DFT results

GaCoMg (space group #74) by DFT (r2SCAN) → interband ε2 (0.5 eV) 18, interband ε2 (0.75 eV) 24, interband ε2 (1 eV) 41, interband ε2 (1.25 eV) 32, interband ε2 (1.5 eV) 28, interband ε2 (2 eV) 20